Computed values

According to DD-RSH-CAM, a platinum substitutional on gallium in zinc-blende GaP (remark: spin-orbit coupling matters here, and is left out; less sure for a partly filled d or f shell) has a (+/0) defect level above the top of the valence band of 0.57 eV, a (+/0) defect level below the bottom of the conduction band of 1.74 eV, a (0/-) defect level above the top of the valence band of 0.88 eV, a (0/-) defect level below the bottom of the conduction band of 1.43 eV, a (-/2-) defect level above the top of the valence band of 1.65 eV and a (-/2-) defect level below the bottom of the conduction band of 0.66 eV.